amorphous HfO2 with 6.7 OH per nm², reaction O-H* + InMe3 → O-InMe2* + CH4 (InMe3 = trimethylindium) at a full inhibitor layer of butanethiol (bound by BuSH + OH* → C4H9S* + H2O; 3.3 per nm²), 1.19 nm² cell by r2SCAN+rVV10 (remark: one patch of a glass that a learned potential made) → partial charge of the reacting O atom at the transition state from Bader analysis -1.29 e, partial charge of the reacting H atom at the transition state from Bader analysis 0.48 e, partial charge of the reacting In atom at the transition state from Bader analysis 1.30 e, partial charge of the reacting C atom at the transition state from Bader analysis -0.49 e